First-principles data

With HSE06-D3(BJ)//r2SCAN+rVV10, we obtain for the reaction O-H* + MoOCl4 → O-MoOCl3* + HCl at a full inhibitor layer of bis(dimethylamino)dimethylsilane (bound by SiMe2(NMe2)2 + H* → SiC4H12N* + C2H7N; 2.1 per nm²), less one molecule per cell, on OH-terminated amorphous SiO2 (4.1 OH nm⁻²) (surface cell area 1.45 nm²) (remark: not checked against measurements; its electronic state is in doubt; one patch of a glass that a learned potential made; the adsorbed precursor is ionized, so this holds only at about one per cell; the reference layer relaxed to a lower form; the slab has a lower form) an activation energy from the adsorbed state of 1.07 eV.
Calculations on the etch step (*Ge)(*GeH)(*Si)SiH + HCl(g) → (*GeH)(*Si)SiHCl + *GeH (HCl breaking the Si-Ge back bond) on dimerized Si0.5Ge0.5(100)-(2×1) with all dimer atoms singly capped by hydrogen (Si site with initial bond lengths Si–H 1.49 Å, Si–Si 2.36 Å, Si–Ge 2.40 and 2.45 Å, cleavage of the 2.40 Å bond, 1.22 nm² surface cell) with rev-vdW-DF2//r2SCAN+rVV10 (remark: r2SCAN+rVV10 missed its lab check on barriers; a lower path may exist; one random arrangement of the alloy) yield an activation barrier relative to the adsorbed reactants of 1.25 eV, an energy of the transition state with respect to the infinitely separated reactants of 1.05 eV, an Ea (reverse) of 1.09 eV and an effective activation energy Ea,eff (greatest rise from any state to any later state) of 1.25 eV.
With r2SCAN+rVV10, we obtain for the reaction Si3H8 → SiH(SiH3)2* + H* on clean p(2×2)-reconstructed Si(100) surface with asymmetric dimers (surface cell area 1.18 nm²) (remark: this method missed its lab check on barriers; a lower path may exist; an unconfirmed saddle; the saddle may be that of another motion) an activation energy from the adsorbed state of 0.09 eV and an energy of the transition state with respect to the separated reactants of -0.68 eV.
With rev-vdW-DF2//r2SCAN+rVV10, we obtain for the reaction O-H* + Mo(NtBu)2(NMe2)2 → O-Mo(NtBu)2(NMe2)* + HNMe2 (Mo(NtBu)2(NMe2)2 = bis(tert-butylimido)bis(dimethylamido)molybdenum) at a full inhibitor layer of butylphosphonic acid (bound by BuPO3H2 + OH* → PC4H10O3* + H2O; 5.4 per nm²), less one molecule per cell, on OH-terminated amorphous Al2O3 (7.2 OH nm⁻²) (surface cell area 1.11 nm²) (remark: not checked against measurements; crowded by its periodic images; from a constrained structure, not a true saddle; one patch of a glass that a learned potential made; the reference layer relaxed to a lower form; the slab has a lower form) an activation energy from the adsorbed state of 9.03 eV.
With optB88-vdW//r2SCAN+rVV10, we obtain for the reaction O-H* + MoOF4 → O-MoOF3* + HF on hydroxylated (-111) surface of monoclinic ZrO2, with 4.5 bridging OH groups per nm² (surface cell area 1.33 nm²) (remark: r2SCAN+rVV10 missed its lab check on barriers; a lower path may exist; includes a rearrangement of the surface) an activation energy from the adsorbed state of 0.79 eV.
Calculations on the etch step CHF3(g) → CHF2 (on 1 Hf and 1 O) + F (on 2 Hf) (CHF3 breaking its C-F bond) on clean monoclinic HfO2(001) surface (1.06 nm² supercell) with HSE06-D3(BJ)//r2SCAN+rVV10 (remark: not checked against measurements; the surface is metastable, as it has a lower form) yield an activation barrier relative to the adsorbed state of 0.81 eV, an ETS − E_separated reactants of 0.30 eV, an Eb,rev of 3.36 eV and a max_(i<j) (Ej − Ei) along the reaction path of 0.81 eV.
With HSE06-D3(BJ)//r2SCAN+rVV10 with a CCSD(T) cluster correction, we obtain for the etch step (*N)2(*NH)Si(OH) + H2O(g) → (*N)2Si(OH)2···*NH2 (H2O adding across the Si-N back bond (to *NH), with a neighbouring group of the surface as the proton's relay) on β-Si3N4(0001) with 6.0 NH2 and 6.0 NH per nm² (1.50 nm² cell) (remark: r2SCAN+rVV10 missed its lab check on barriers) an activation barrier relative to the adsorbed reactants of 2.22 eV, an energy of the transition state with respect to the infinitely separated reactants of 1.71 eV and an Ea (reverse) of 0.60 eV.
With ωB97M-V//r2SCAN+rVV10, we obtain for the reaction SiH3* → SiH* + H2(g) (elimination from an adsorbed fragment; the group's H leaves with one of its own H atoms) at two bonded surface atoms (Ge-SiH3 and Ge-H) on hydrogen-passivated germanium (110) surface outside the reaction site (1.36 nm² supercell) (remark: not checked against measurements; the saddle covers only part of the step) an activation barrier of 2.28 eV and a reverse activation barrier measured from the adsorbed final state of 0.16 eV.